Calculated properties

At the r2SCAN meta-GGA level, AsLiSSe(010) (Cm, monoclinic) (film thickness 7.9 Å) shows a conduction band minimum below the vacuum level of 4.41 eV. At the MS-B86bl level, the point defect Sn_P (3-fold site) in barium phosphide BaP3 (C2/m, monoclinic) (sublattice concentration 1/24) (remark: doubtful: the moment doesn't fit the electron count, so bands are partly filled on this k-mesh) shows a total spin magnetic moment of the cell of 0.783 μB and a largest single-site spin moment (m_max) of 0.105 μB. At the r2SCAN meta-GGA level, a neutral Mo vacancy (site 3 of 3) in Ta6Mo5Co (Immm) (24-atom cell) shows an electronic DOS in a window of about ±0.4 eV centered on the Fermi energy of 0.662 states/eV per atom. According to HSE06 hybrid DFT, a (10-10) slab of Ta-Ru-Al compound Ta2RuAl3 (P6_3/mmc, hexagonal) (film thickness 4.4 Å) has a calculated bandgap of 0.00 eV. At the r2SCAN meta-GGA level, Sc3ZnC (Cmcm) shows an atomic volume of 18.0 Å^3/atom. According to PET-OMat-S (machine-learned potential), Cl6LiRbTe (P312, trigonal) has a bulk modulus B_0 of 12 GPa. According to HSE06 hybrid DFT, the zirconium molybdenum oxide ZrMoO5 (C2/c, monoclinic) (remark: doubtful: it relaxed to a cell whose proportions differ from the given one's by over 8%) has a calculated maximum gap around the Fermi energy of 3.641 eV and a calculated energy separation between the highest filled and lowest empty states of 3.641 eV. At the HSE06 hybrid DFT level, the point defect Te_Se in magnesium aluminum selenide MgAl2Se4 (I-42m, tetragonal) (sublattice concentration 1/20) shows a calculated maximum gap around the Fermi energy of 2.790 eV and a calculated energy separation between the highest filled and lowest empty states of 2.790 eV. At the HSEsol level, the (100) surface of Zr3Fe (Cmcm) (8.1 Å film) shows a largest single-site spin moment (m_max) of 2.817 μB. According to PET-OMat-S (machine-learned potential), the W-Pd compound WPd4 (I4/m, tetragonal) has a bulk modulus B_0 of 202 GPa. According to GGA-PBEsol, the point defect K_Ba in Ba-Pd compound BaPd5 (P6/mmm, hexagonal) (sublattice concentration 1/6) has an electronic DOS in a window of about ±0.4 eV centered on the Fermi energy of 0.887 states/eV per atom. At the BEEF-vdW level, the point defect Ge_Ca[0] in Ca2Ge3Pd4Si (P-4m2, tetragonal) (30-atom supercell, referenced to the pure elements) (remark: doubtful: it includes the strain energy of another functional's geometry) shows a defect formation enthalpy ΔH_f of 2.90 eV. At the GGA-PBEsol level, a (100) slab of strontium lead sulfide Sr4PbS5 (I4/mmm, tetragonal) (film thickness 8.4 Å) shows a calculated minimum direct band gap of 1.767 eV. According to r2SCAN meta-GGA, the point defect Sr_Ba in barium cobalt silicide BaCoSi2 (Pmmn, orthorhombic) (sublattice concentration 1/8) has an electronic DOS in a window of about ±0.4 eV centered on the Fermi energy of 0.503 states/eV per atom. At the HSE06 hybrid DFT level, the point defect V_O[0] (site 3 of 4) in barium aluminum oxide BaAl4O7 (C2/c, monoclinic) (48-atom simulation cell) shows a calculated maximum gap around the Fermi energy of 4.297 eV and a calculated energy separation between the highest filled and lowest empty states of 4.297 eV. According to r2SCAN+D3(BJ)-ATM, Cs2F5NbORb(100) (I4mm, tetragonal) (film thickness 6.6 Å) (remark: doubtful: the average over energy may be far from the value at the Fermi level itself, and can even change the other way) has an electronic DOS in a window of about ±0.2 eV centered on the Fermi energy of 0.743 states/eV per atom. According to r2SCAN+rVV10, the point defect V_Cr[0] in Cr-Au compound CrAu3 (I4/mmm, tetragonal) (32-atom simulation cell) has an electronic DOS in a window of about ±0.4 eV centered on the Fermi energy of 0.292 states/eV per atom, a degree of spin polarisation around E_F of -3.25 %, a total spin magnetic moment of the cell of 4.476 μB and a largest single-site spin moment (m_max) of 3.945 μB. At the r2SCAN meta-GGA level, the silver manganese aluminum sulfide Ag2MnAlS4 (I-4, tetragonal) shows a degree of spin polarisation around E_F of 90.57 % and a largest single-site spin moment (m_max) of 4.040 μB. According to r2SCAN meta-GGA, a (001) slab of potassium indium sulfide KInS (Cmcm, orthorhombic) (film thickness 9.0 Å) has a calculated minimum direct band gap of 1.536 eV. According to r2SCAN meta-GGA, a (010) slab of cesium barium cadmium oxide Cs2BaCd2O4 (C2/m, monoclinic) (film thickness 5.9 Å) has a VBM depth below vacuum of 3.72 eV. At the PBEsol+D3(BJ) level, the point defect Hg_Cd in stannite-type CdCu2SnTe4 (sublattice concentration 1/4) shows a calculated maximum gap around the Fermi energy of 0.280 eV and a calculated energy separation between the highest filled and lowest empty states of 0.000 eV. At the PBEsol+D3(BJ) level, ordered GaP0.4Sb0.6(100) (Imm2, orthorhombic) (film thickness 4.1 Å) shows a VBM depth below vacuum of 5.03 eV. At the HSE06 hybrid DFT level, a neutral Pd vacancy in MgRhPdGa (F-43m) (32-atom cell) shows an electronic DOS in a window of about ±0.4 eV centered on the Fermi energy of 0.287 states/eV per atom. At the r2SCAN meta-GGA level, the point defect Zr_Nb (next to 3 C and 3 N) in CN2Nb2Ta (P-6m2, hexagonal) (sublattice concentration 1/16) shows a ΔE_sub of -0.58 eV. At the HSE06+D3 level, a sheet of C2CaF6O6S2 (R-3, rhombohedral) (1 ML) (remark: doubtful: two programs disagree under rVV10) shows a calculated bandgap of 8.52 eV. According to vdW-DF-C09, a (100) film of RuCoNiAl (about 7 Å thick) has an electronic DOS in a window of about ±0.2 eV centered on the Fermi energy of 1.352 states/eV per atom, a degree of spin polarisation around E_F of -32.91 % and a largest single-site spin moment (m_max) of 1.336 μB. According to GGA-PBEsol, the point defect Cd_Sb in hafnium antimonide Hf2Sb (I4/mmm, tetragonal) (sublattice concentration 1/16) has a ΔE_sub of 1.37 eV. According to HSE06 hybrid DFT, Ba4Br4Ge (C2/m, monoclinic) has an E_form of -1.88 eV per atom. At the PET-OMat-S (machine-learned potential) level, AsN2PV4 (P-6m2, hexagonal) shows an E_form of -0.86 eV per atom. According to GGA-PBEsol, Ag2Sn2Si3GeTe8 (C2/m) has an E_form of -0.03 eV per atom. According to GGA-PBEsol, a (001) slab of scandium iron telluride Sc4FeTe (C2/c, monoclinic) (film thickness 7.6 Å) has a work function φ of 3.11 eV. At the GGA-PBEsol level, HgZn2S2Te (Imm2) shows an electronic DOS in a window of about ±0.4 eV centered on the Fermi energy of 0.047 states/eV per atom.